First-principles data

formula; space group; system; method; volume per atom [Å³/atom]
Ti6MnCo; I4/mmm; -; SevenNet-0 (machine-learned potential); 15.6
monoclinic Pt1 Se8 Sn2 Zr1; P2/m; P = 4 GPa; BEEF-vdW; 24.0
tetragonal tetraiodomethane; I-42m; uniaxially strained by -1.6% along [110]; PET-MAD-S 1.6+D3(BJ) (machine-learned potential); 36.3
triclinic Br1 Ga1 I2; P-1; P = 4 GPa; r²SCAN+D3(BJ); 31.0